DFT results

Task: estimate the HSE06 result for SrAlGeBO6 [P21/c].
Answer: calculated band gap 5.99 eV

Q: What does r2SCAN+rVV10 give for hexagonal AgNbMo₂Te₆ [P6₃/mcm, no. 193]?
A: The net magnetic moment μ is 0.00 μB/atom.

Q: What does PBEsol give for trigonal ScHf₃Be₄Ge₄ [P3̄m1, no. 164]?
A: The volume per atom is 14.6 Å³/atom.

Q: What does r2SCAN give for trigonal Ca₄YScN₄ [P3̄m1, no. 164]?
A: The net magnetic moment μ is 0.00 μB/atom.

Q: What does r2SCAN give for cubic AcP [Fm3̄m, no. 225]?
A: The volume per atom is 31.5 Å³/atom.

Q: What does r2SCAN give for a tetragonal CuAu₂TaTe₄(001) slab [P4̄2c, no. 112] (remark: may be polar)?
A: The specific surface energy is 0.40 J/m2.

Task: estimate the r2SCAN result for trigonal Al₄Si₃N₈ [P3m1, no. 156].
Answer: net magnetic moment μ 0.00 μB/atom

Task: estimate the r2SCAN, quasi-harmonic to first order result for elpasolite-type K₂LiFeF₆.
Answer: direction-averaged linear expansion coefficient αL(300 K) computed with the r2SCAN functional 32.0 ppm/°C, r2SCAN Grüneisen parameter γ at 300 K 1.74 and r2SCAN thermal pressure coefficient at 300 K 4.92 MPa/K